{"compound": "Co6AlGe", "space_group": "P4/mmm, #123", "method": "DFT (r2SCAN)", "per cent change in a-axis length for a unit-cell volume change of 1 per cent": 0.33, "percent c-axis strain at 1% volumetric strain": 0.35}
{"compound": "Ho2OSeF2", "space_group": "P6_3/m, #176", "method": "DFT (r2SCAN)", "per cent change in a-axis length for a unit-cell volume change of 1 per cent": 0.38, "percent c-axis strain at 1% volumetric strain": 0.23}
{"compound": "CaZnSiO4·H2O", "space_group": "Cc, #9", "method": "DFT (r2SCAN)", "per cent change in a-axis length for a unit-cell volume change of 1 per cent": 0.37, "percent change in lattice parameter b per 1% change in volume": 0.43, "percent c-axis strain at 1% volumetric strain": 0.21}
{"compound": "CaCu2Ge2", "space_group": "I4/mmm, #139", "method": "DFT (r2SCAN)", "per cent change in a-axis length for a unit-cell volume change of 1 per cent": 0.37, "percent c-axis strain at 1% volumetric strain": 0.25}
{"compound": "Ni2HfSb", "space_group": "P6_3/mmc, #194", "method": "DFT (r2SCAN)", "per cent change in a-axis length for a unit-cell volume change of 1 per cent": 0.25, "percent c-axis strain at 1% volumetric strain": 0.50}
{"compound": "CaZn2", "space_group": "P6_3/mmc, #194", "method": "DFT (r2SCAN)", "per cent change in a-axis length for a unit-cell volume change of 1 per cent": 0.35, "percent c-axis strain at 1% volumetric strain": 0.31}
{"compound": "VAu4", "space_group": "I4/m, #87", "method": "DFT (r2SCAN)", "per cent change in a-axis length for a unit-cell volume change of 1 per cent": 0.39, "percent c-axis strain at 1% volumetric strain": 0.22}
{"compound": "4H-tin diselenide", "space_group": "P6_3mc, #186", "method": "r2SCAN+rVV10", "per cent change in a-axis length for a unit-cell volume change of 1 per cent": 0.10, "percent c-axis strain at 1% volumetric strain": 0.79}
{"compound": "beta-antimony trioxide", "method": "DFT (r2SCAN)", "per cent change in a-axis length for a unit-cell volume change of 1 per cent": 0.63, "percent change in lattice parameter b per 1% change in volume": 0.23, "percent c-axis strain at 1% volumetric strain": 0.14}
{"compound": "thortveitite-type manganese pyroarsenate", "method": "r2SCAN+U", "per cent change in a-axis length for a unit-cell volume change of 1 per cent": 0.33, "percent change in lattice parameter b per 1% change in volume": 0.46, "percent c-axis strain at 1% volumetric strain": 0.28}
{"compound": "HfVO4", "space_group": "C2/m, #12", "method": "r2SCAN+U", "per cent change in a-axis length for a unit-cell volume change of 1 per cent": 0.25, "percent change in lattice parameter b per 1% change in volume": 0.42, "percent c-axis strain at 1% volumetric strain": 0.19}
{"compound": "Sr5Ir3O12", "space_group": "P-62m, #189", "method": "DFT (r2SCAN)", "per cent change in a-axis length for a unit-cell volume change of 1 per cent": 0.37, "percent c-axis strain at 1% volumetric strain": 0.25}
{"compound": "Zr5TaSi4", "space_group": "P4/m, #83", "method": "DFT (r2SCAN)", "per cent change in a-axis length for a unit-cell volume change of 1 per cent": 0.28, "percent c-axis strain at 1% volumetric strain": 0.43}
{"compound": "VWO4", "space_group": "I4_1md, #109", "method": "r2SCAN+U", "remark": "In frozen waves, with the same functional and other k-points, the mode nearest to the one at 103i cm⁻¹ lies at 85i, so that frequency is doubtful", "per cent change in a-axis length for a unit-cell volume change of 1 per cent": 0.38, "percent c-axis strain at 1% volumetric strain": 0.24}
{"compound": "calcium metavanadate", "space_group": "C2/m, #12", "method": "DFT (r2SCAN)", "per cent change in a-axis length for a unit-cell volume change of 1 per cent": 0.72, "percent change in lattice parameter b per 1% change in volume": 0.02, "percent c-axis strain at 1% volumetric strain": 0.14}
{"compound": "Ba2NdAlO5", "space_group": "P2_1, #4", "method": "DFT (r2SCAN)", "per cent change in a-axis length for a unit-cell volume change of 1 per cent": 0.39, "percent change in lattice parameter b per 1% change in volume": 0.23, "percent c-axis strain at 1% volumetric strain": 0.31}